rev-vdW-DF2 predicts that the CH<sub>2</sub>CNHC/Ru(0001) adsorption system (remark: this method missed its lab check) has an energy of formation from CH<sub>4</sub>(g), NH<sub>3</sub>(g) and H<sub>2</sub>(g) of 3.07 eV.